When lutetium incorporated on the yttrium sublattice (Lu<sub>Y</sub>) in Pd4 Sc2 Y1 Zn1 [#166] (site fraction 1/4) is calculated with r2SCAN, the lattice parameter a is 4.606 Å, the unit-cell edge length c is 23.25 Å, the average distance from the dopant site to its 8 nearest neighbors is 2.908 Å and the relative change in volume per atom is -1.072 %. We ran r2SCAN on Hf5 In1 N4 [#12] and found that its lattice parameter a is 14.14 Å, its cell parameter along the b axis is 3.199 Å, its unit-cell edge length c is 6.382 Å, its volumetric mass density is 12.51 g cm⁻³, its mean distance to the closest neighbouring atom is 2.240 Å and its conventional unit-cell parameter β is 102.3 degrees. When As1 Ga2 In2 P3 [#160] is calculated with r2SCAN, the lattice parameter a is 4.046 Å and the unit-cell edge length c is 79.89 Å. We ran r2SCAN on Al1 Ni7 [#225] and found that its lattice parameter a is 7.008 Å. We ran r2SCAN+D3(BJ) on HfTiPtS6 [P3m1] and found that its lattice parameter a is 3.531 Å and its unit-cell edge length c is 16.80 Å. When nickel incorporated on the iron sublattice (Ni<sub>Fe</sub>) in Al8 Fe4 Sc1 [#139] (site fraction 1/8) is calculated with PBEsol, the lattice parameter a is 8.509 Å, the unit-cell edge length c is 4.955 Å, the average distance from the dopant site to its 10 nearest neighbors is 2.524 Å and the relative change in volume per atom is -0.162 %. We ran r2SCAN+D3(BJ) on indium incorporated on the tin sublattice (In<sub>Sn</sub>) in Pt1 S8 Sn2 Ti1 [#164] (site fraction 1/6) and found that its lattice parameter a is 3.586 Å, its unit-cell edge length c is 22.15 Å, its average distance from the dopant site to its 6 nearest neighbors is 2.585 Å and its relative change in volume per atom is -2.123 %. We ran r2SCAN on molybdenum incorporated on the vanadium sublattice (Mo<sub>V</sub>) (site 2 of 2) in Ir3 Pt3 V2 [#187] (site fraction 1/6) and found that its lattice parameter a is 5.500 Å, its unit-cell edge length c is 4.378 Å, its average distance from the dopant site to its 12 nearest neighbors is 2.732 Å and its relative change in volume per atom is 0.790 %. We ran r2SCAN on indium incorporated on the antimony sublattice (In<sub>Sb</sub>) in Rh1 Sb2 Zr6 [#157] (site fraction 1/6) and found that its lattice parameter a is 7.918 Å, its unit-cell edge length c is 3.615 Å, its average distance from the dopant site to its 9 nearest neighbors is 3.039 Å and its relative change in volume per atom is 0.177 %. When Al3 Pd1 Sr1 [#107] is calculated with r2SCAN, the lattice parameter a is 4.354 Å, the unit-cell edge length c is 11.02 Å, the volumetric mass density is 4.371 g cm⁻³, the mean distance to the closest neighbouring atom is 2.691 Å and the min. internuclear distance is 2.541 Å. When nickel incorporated on the iron sublattice (Ni<sub>Fe</sub>) in Al2 Fe3 Ge1 [#194] (site fraction 1/18) is calculated with r2SCAN, the lattice parameter a is 4.869 Å, the unit-cell edge length c is 7.549 Å, the average distance from the dopant site to its 12 nearest neighbors is 2.610 Å and the relative change in volume per atom is -0.269 %. When phosphorus incorporated on the oxygen sublattice (P<sub>O</sub>) (1-fold site) in O3 Se1 Zn1 [#62] (4.17% P-doped) is calculated with r2SCAN, the lattice parameter a is 6.027 Å, the cell parameter along the b axis is 7.763 Å, the unit-cell edge length c is 5.131 Å, the average distance from the dopant site to its nearest neighbor is 2.227 Å and the relative change in volume per atom is 4.745 %.